DFT results

| crystal | symmetry | method | result |
|---|---|---|---|
| Hf₃O₆Sc | Cmm2, no. 35 | r²SCAN | ρ 10.37 g cm⁻³; energy relative to competing phases 126 meV atom⁻¹; cohesive energy of the solid 7.43 eV per atom; electronic DOS g(E_F) 0.24 per eV per atom |
| C₄Ti₃V | Cmmm, no. 65 | r²SCAN | ρ 5.14 g cm⁻³; energy relative to competing phases 14 meV atom⁻¹; cohesive energy of the solid 7.02 eV per atom; electronic DOS g(E_F) 0.29 per eV per atom |
| B₄Fe₃V | Pmmn, no. 59 | r²SCAN | ρ 6.54 g cm⁻³; energy relative to competing phases 34 meV atom⁻¹; cohesive energy of the solid 5.84 eV per atom; electronic DOS g(E_F) 0.44 per eV per atom |
| Tl2BaO2 | R-3m | rev-vdW-DF2 | ρ 8.41 g cm⁻³; energy relative to competing phases -14 meV atom⁻¹ |
| Au₃C₄Nb₂Ti₃ | P6₃/mmc, no. 194 | GGA-PBEsol | ρ 10.52 g cm⁻³; energy relative to competing phases 56 meV atom⁻¹; electronic DOS g(E_F) 0.39 per eV per atom |
| CsS₆Se₁₂Sn₉ | P3̄m1, no. 164 | r2SCAN+rVV10 | ρ 3.94 g cm⁻³; energy relative to competing phases 45 meV atom⁻¹; cohesive energy of the solid 3.46 eV per atom; electronic DOS g(E_F) 0.23 per eV per atom |
| MnAlSi | I4mm | r²SCAN | ρ 5.13 g cm⁻³; energy relative to competing phases 30 meV atom⁻¹; cohesive energy of the solid 4.12 eV per atom |
| AgTi3S6 | P-31m | r²SCAN | ρ 3.76 g cm⁻³; energy relative to competing phases 2 meV atom⁻¹; cohesive energy of the solid 4.82 eV per atom; electronic DOS g(E_F) 0.44 per eV per atom |
| Cs₁₂O₃Te₂ | P2₁/m, no. 11 | r2SCAN+rVV10 | ρ 3.87 g cm⁻³; energy relative to competing phases 23 meV atom⁻¹; cohesive energy of the solid 2.45 eV per atom; electronic DOS g(E_F) 0.28 per eV per atom |
| Cu₂Li₅NiSn₃ | I4̄m2, no. 119 | r²SCAN | ρ 5.49 g cm⁻³; energy relative to competing phases 41 meV atom⁻¹; cohesive energy of the solid 3.01 eV per atom; electronic DOS g(E_F) 0.34 per eV per atom |
| KNa7Ba4Mg4(PO4)8 | P1 | r²SCAN | ρ 3.84 g cm⁻³; energy relative to competing phases 20 meV atom⁻¹; cohesive energy of the solid 5.31 eV per atom |
| In₂Ta₁₅V₂ | P4/mmm, no. 123 | r²SCAN | ρ 14.45 g cm⁻³; energy relative to competing phases 68 meV atom⁻¹; cohesive energy of the solid 6.99 eV per atom; electronic DOS g(E_F) 1.12 per eV per atom |